Calculated properties

amorphous Ga-Zn oxide (Ga:Zn = 1:1), Zn atom (bonded to 4 O; 3.01 Å from the defect) at an O vacancy holding two H (charge 0; as two H on metals; the missing O was bonded to 2 Ga and 1 Zn; nearest metals Ga at 1.7 Å, Ga at 2.0 Å, Zn at 2.4 Å, Zn at 3.0 Å and Zn at 3.3 Å)
functional: r²SCAN
remark: such values missed their lab check; a learned potential made the glass
C_Q(⁶⁷Zn): 19.2 MHz
electric-field-gradient (EFG) asymmetry η: 0.31

amorphous In-Zn oxide (In:Zn = 1:2), Zn atom (bonded to 4 O at 1.90 to 2.25 Å), defect-free, quenched sample 7
functional: r2SCAN with semicore states
remark: such values missed their lab check; a learned potential made the glass
C_Q(⁶⁷Zn): 39.5 MHz

a-In-Zn-O (cation ratio In:Zn = 1:5), Zn atom (with a share of the trapped electrons; neighbours O at 1.95, 1.95 and 2.03 Å; nearest metal Zn at 2.69 Å; 2.57 Å from the defect) at interstitial H (charge -1; as a hydroxyl; nearest metals Zn at 2.4 Å, Zn at 2.6 Å, Zn at 2.7 Å, Zn at 2.9 Å and Zn at 3.0 Å)
functional: HSE06 on r2SCAN geometries
remark: such values missed their lab check; a learned potential made the glass; it may ionize in a larger cell; metals trap two of the electrons, and in HSE06 such forms are almost never as stable as charge +1
C_Q(⁶⁷Zn): 22.9 MHz
electric-field-gradient (EFG) asymmetry η: 0.83

a-In-Zn-O (cation ratio In:Zn = 1:3), Zn atom (bonded to 4 O; 3.87 Å from the defect) at an O vacancy with one H 2.4 Å away (charge -1; as H on metal; the missing O was bonded to 1 In and 3 Zn; the metals nearest to the vacant site are In at 1.7 Å, Zn at 1.8 Å, Zn at 2.0 Å, Zn at 2.3 Å and In at 3.3 Å)
functional: LAK on r2SCAN geometries
remark: such values missed their lab check; a learned potential made the glass; it may ionize in a larger cell; metals trap two of the electrons, and in HSE06 such forms are almost never as stable as charge +1
C_Q(⁶⁷Zn): 15.4 MHz